Simulation summary

r²SCAN gives the (001) face of Hf2Au8Zn (Immm) (12.7 Å film) a γ_surf of 1.43 J/m². r²SCAN predicts that a neutral vacancy on the S sublattice (3-fold site) in La4MnOS6 (P63mc) (24-atom cell, from the pure elements) (remark: not the ground state) has a defect formation enthalpy ΔH_f of 4.52 eV.